KNpN2 (C2/m) (at 300 K) was studied in r2SCAN meta-GGA, where its lattice component of thermal conductivity (κl) equals 8.9 W/(m·K), its lattice thermal conductivity κ_pure of isotopically pure material equals 8.9 W/(m·K), its κ_lat (grain size 100 nm) equals 6.3 W/(m·K), its phonon thermal diffusivity equals 4.4 mm²/s, its constant-volume volumetric heat capacity ρc_v equals 2.00 MJ/(m³ K) and its heat-capacity-weighted phonon–phonon linewidth in per cent of frequency equals 1.8. Within r2SCAN meta-GGA, LaYO2(O2) (Cm) (remark: signs depend on the cell's orientation) is found to have an ionic part of the EO coefficient r13 of 0.59 pm/V, an ionic part of the EO coefficient r53 of -0.50 pm/V, an ionic part of the EO coefficient r21 of -0.97 pm/V, an ionic part of the EO coefficient r62 of -0.82 pm/V, an ionic part of the EO coefficient r31 of -0.31 pm/V and an ionic part of the EO coefficient r42 of -0.53 pm/V. Within r2SCAN meta-GGA, alpha-Mg2GeO4 is found to have an rms vibrational amplitude of magnesium along a single axis at T = 298 K of 0.074 angstrom, an rms vibrational amplitude of germanium along a single axis at T = 298 K of 0.062 angstrom and an rms vibrational amplitude of oxygen along a single axis at T = 298 K of 0.074 angstrom. Holes in KH (Fm-3m) was studied in r2SCAN with spin–orbit coupling, where its thermoelectric power at 600 K and a carrier density of 1e+18 cm⁻³ equals 855 μV K⁻¹, its thermoelectric power at 600 K and a carrier density of 1e+19 cm⁻³ equals 657 μV K⁻¹, its thermoelectric power at 600 K and a carrier density of 1e+20 cm⁻³ equals 459 μV K⁻¹ and its thermoelectric power at 600 K and a carrier density of 1e+21 cm⁻³ equals 264 μV K⁻¹. PtSnSe4 (No. 12) (temp. 300 K) was studied in r2SCAN+rVV10, where its cubic anharmonic force as a percentage of the harmonic force at classical thermal displacements equals 15, its percent of heat-carrying phonon scattering due to four-phonon processes equals 4 and its percentage contribution of tunneling to thermal conductivity equals 0.00. Within r2SCAN and HSE06, Cu2MnSiSe4 (Pmn21) (remark: signs depend on the cell's orientation) is found to have a piezoelectric polarisation per unit strain, e15 of 0.00 C m⁻², a piezoelectric polarisation per unit strain, e24 of 0.04 C m⁻², a piezoelectric polarisation per unit strain, e31 of 0.11 C m⁻², a piezoelectric polarisation per unit strain, e32 of 0.09 C m⁻² and a piezoelectric polarisation per unit strain, e33 of -0.17 C m⁻². SrCaTi2O6 (No. 26) was studied in r2SCAN meta-GGA (remark: signs depend on the cell's orientation), where its second-order nonlinear coefficient d33 equals -14.9 pm/V, its second-order nonlinear coefficient d31 equals -6.06 pm/V and its second-order nonlinear coefficient d32 equals -5.78 pm/V. CaRe3(OH)3S4·3H2O (No. 147) was studied in r2SCAN+rVV10, where its high-frequency edge of the phonon DOS equals 3652 cm-1, its arithmetic mean of the phonon frequencies equals 835 cm-1, its θD (from mean phonon frequency) equals 1603 K, its largest gap in the phonon spectrum equals 1478 cm-1, its ZPE equals 155.4 meV atom⁻¹ and its mass-specific isochoric heat capacity at 298 K equals 0.426 J g⁻¹ K⁻¹.